Computed values

[PBE+U] spinel ZnFe2O4 in Fd-3m: magnetic moment = 0.0 μB/atom
[revTPSS] rhombohedral TlFeO3 in R-3c: magnetic moment = 0.6 μB/atom
[PBEsol] La2ScFeO6 in P4/mmm: magnetic moment = 0.2 μB/atom
[PBE] tetragonal TaVSe5 in I4mm: magnetic moment = 0.1 μB/atom
[PBE] tetragonal ZrNi4As2 in P4_2/mnm: magnetic moment = 0.0 μB/atom
[PBE] karelianite (V2O3), +2% uniaxial strain along [1-100], other dimensions held: magnetic moment = 0.0 μB/atom
[LDA] tetragonal Ba2FeNbO6 in P4/mmm, started as P4/mmm (remark: not the ground state): magnetic moment = 0.4 μB/atom
[PBE] Mn2SbPSe6, 2D form: magnetic moment = 0.8 μB/atom
[RPBE] hexagonal FeTe in P6_3/mmc (remark: not the ground state): magnetic moment = 0.0 μB/atom
[PBE+U] VTiO3 in Pm-3m, at 4 GPa: magnetic moment = 0.6 μB/atom
[vdW-DF-cx] trigonal VPtS2Se2 in P-3m1, -1.6% biaxial strain in the (0001) plane: magnetic moment = 0.2 μB/atom
[r2SCAN] trigonal Li2MnN2 in P-3m1, -0.75% uniaxial strain along [1-100]: magnetic moment = 0.6 μB/atom
[PBE0] orthorhombic NdOBr in Cmme, +1.5% uniaxial strain along [100], other dimensions held: magnetic moment = 0.0 μB/atom
[WC] tetragonal Sr2MnS4 in I4/mmm, +1.2% biaxial strain in the (001) plane: magnetic moment = 0.5 μB/atom
[PBEsol] tetragonal FePt2Ni9 in P4/mmm, +2% biaxial strain in the (110) plane: magnetic moment = 0.8 μB/atom
[r2SCAN] orthorhombic Cs2FeO2 in Ibam: magnetic moment = 0.0 μB/atom